With vdW-DF, we obtain for a palladium-on-copper substitution (PdCu) in Ag-Cu-Al compound AgCuAl₆ (space group Pmmm) (substituted fraction x = 1/4) (remark: doubtful) a D(E) averaged from about 0.4 eV below to about 0.4 eV above E_F of 0.311 states/eV per atom.
Calculations on the (010) surface of TlVO3 (space group Pbcm) (5.5 Å film) with DFT-PBEsol yield an ionisation energy of 7.11 eV.
Calculations on the (111) surface plane of L12 MnNi₃ (space group Pm3̄m) (4.0 Å thin film) with DFT-PBEsol yield a magnetic moment of 1.41 μB/atom.
With DFT-PBEsol, we obtain for the (100) surface plane of Ag-Cu-Sn compound AgCu₂Sn (space group Pmn2₁) (8.9 Å thin film) a γ_surf of 0.93 J/m^2.